DFT results

compound	symmetry	method	result	lab value
BaSn3O4	R3m	r²SCAN	crystal density 5.63 g/cm³; decomposition energy (negative if stable) 190 meV per atom; atomisation energy per atom 4.60 eV atom⁻¹	-
FeAl2O4	Fd-3m	r²SCAN	crystal density 4.29 g/cm³; decomposition energy (negative if stable) 49 meV per atom; atomisation energy per atom 6.04 eV atom⁻¹	density 4.35 g/cm³ (hercynite, spinel)
Na2MgSnS4	P2/m	r²SCAN+rVV10	crystal density 3.30 g/cm³; decomposition energy (negative if stable) 3 meV per atom; atomisation energy per atom 3.69 eV atom⁻¹	-
rocksalt YAs	Fm-3m	r²SCAN	crystal density 5.51 g/cm³; decomposition energy (negative if stable) -292 meV per atom; atomisation energy per atom 5.31 eV atom⁻¹; DOS(E_F) 0.08 per eV per atom	density 5.59 g/cm³ (cubic), cohesive energy 1043 kJ/mol, or 5.405 eV per atom (heats of formation)
β-Nb2N	P-31m	r²SCAN	crystal density 8.21 g/cm³; decomposition energy (negative if stable) -150 meV per atom; atomisation energy per atom 6.92 eV atom⁻¹; DOS(E_F) 0.37 per eV per atom	Nb2N (hexagonal close-packed, P63/mmc): density 8.08 g/cm³ (pycnometry)
MgCd2ZnSe4	I-4	r²SCAN+rVV10	crystal density 5.00 g/cm³; decomposition energy (negative if stable) 12 meV per atom; atomisation energy per atom 3.05 eV atom⁻¹	-
SrGeO4H2	I-42d	r²SCAN	crystal density 4.16 g/cm³; decomposition energy (negative if stable) 16 meV per atom; atomisation energy per atom 4.68 eV atom⁻¹	-
MnCoCuGe2	Pmma	r²SCAN	crystal density 7.94 g/cm³; decomposition energy (negative if stable) 60 meV per atom; atomisation energy per atom 4.01 eV atom⁻¹; DOS(E_F) 0.39 per eV per atom	-